RuAsP [Pmn21], (100) surface, 7.3 Å film | r²SCAN | WF: 4.6 eV
SnHfO4 [P-4m2] | GGA-PBE | cell parameter a: 3.594 Å | lattice parameter c: 5.404 Å | density: 8.591 g/cc | mean nearest-neighbour (NN) spacing: 2.050 Å | mean interatomic distance between tin and its 4 nearest neighbouring atoms: 2.061 Å
GaAlInN3 [Cm] | PET-OMAD-S (machine-learned potential) | mean atomic volume: 12 Å³/atom
Ti2SiGe3 [C2], (100) surface, 8.6 Å film | GGA-PBE | WF: 4.1 eV
Al9AuCoCa [P-6m2], gallium replacing aluminum (Ga_Al) (10-fold site), substitution level 1/18 | r²SCAN | electronic density of states near the Fermi level (within about 0.4 eV): 0.328 states/eV per atom
In4AuPt [R-3m], neutral gold-site vacancy (V_Au), supercell size: 24 atoms | GGA-PBEsol | mean outward NN displacement Δr around the defect: -0.115 Å | largest displacement of a host atom: 0.158 Å
Ga2InPSb2 [I-4m2], (100) facet, 6.4 Å thick | HSE | calculated band gap: 0.0 eV
Li3Cl2Br [P3m1] | GGA-PBE | cell parameter a: 4.013 Å | lattice parameter c: 19.30 Å
BaSi [Cmcm] | LDA | DOS at the Fermi level: 0.390 states/eV per atom
ZrTe2 [P-3m1] | PBE+D3(BJ) | mean atomic volume: 28 Å³/atom
hexagonal GaS, 2D sheet, 3-layer slab | r2SCAN+D3(BJ) | CBM depth below vacuum: 3.9 eV
InBPAs [P3m1], (11-20) surface, 3.7 Å film | revPBE | calculated band gap: 1.1 eV
PbI2, 2D sheet | GGA-PBEsol | average in-plane Young's modulus of the sheet: 13.50 N/m
GaSc2N3 [P-3m1], (10-10) facet, 5.5 Å thick | LDA | CBM depth below vacuum: 3.7 eV
MoZrS4 [P-6m2], niobium replacing molybdenum (Nb_Mo), Nb doping level: 11.1% | PBE+D3(BJ) | electronic density of states near the Fermi level (within about 0.4 eV): 0.243 states/eV per atom
CrMo3N4 [P-6m2], manganese replacing chromium (Mn_Cr), substitution level 1/4 | GGA-PBEsol (remark: doubtful) | total spin moment ms of the cell: 3.039 μB
HfPdSi [Pnma], (010) surface, 3.9 Å film | MACE-MPA-0 (machine-learned potential) | γ_surf: 2.0 J/m²
Ta2W2Mo [Cm], (010) surface, 6.7 Å film | LDA+SOC | WF: 5.0 eV
W2As2IBr [Pm] | r2SCAN+D3(BJ) | density: 8.997 g/cc | mean nearest-neighbour (NN) spacing: 2.599 Å | cell parameter a: 6.226 Å | length of lattice vector b: 3.364 Å | lattice parameter c: 12.77 Å | conventional unit-cell parameter β: 91.63 deg
AgTe3 [Im-3m] | GGA-PBEsol | E_f: 0.0 eV atom⁻¹
Ge2N2O [Cmc21], (010) facet, 5.8 Å thick | PBE0@PBE | calculated band gap: 3.5 eV
GaAgO2 [P3m1] | LDA (remark: doubtful) | electronic density of states near the Fermi level (within about 0.4 eV): 0.163 states/eV per atom
Mo3TiN4 [P-6m2] | r²SCAN | E_f: -0.8 eV atom⁻¹
LaCe2O3 [P-3m1], neutral oxygen-site vacancy (V_O) (next to 6 Ce), supercell size: 24 atoms | GGA-PBEsol (remark: doubtful) | electronic density of states near the Fermi level (within about 0.4 eV): 1.460 states/eV per atom